Calculated properties

Compound; Space group; Theory; ΘD (elastic) [K]
Ca2ZnO3; Cc; PBEsol; 308.3